DFT results

the gas-phase dissociative ionization e⁻ + W(CO)5(NMe3) → W(CO)5⁺ + NMe3 + 2 e⁻
functional: PBE0-D3(BJ)//ωB97X-D3(BJ)
remark: not checked against measurements
thermochemical reaction threshold ΔE(0 K): 9.88 eV

the gas-phase dissociative ionization e⁻ + Co(CO)2(NO)(py) → Co(CO)2(py)⁺ + NO + 2 e⁻, py: pyridine
functional: ωB97M-V//ωB97X-D3(BJ)
remark: not checked against measurements; spin-contaminated
thermochemical reaction threshold ΔE(0 K): 7.15 eV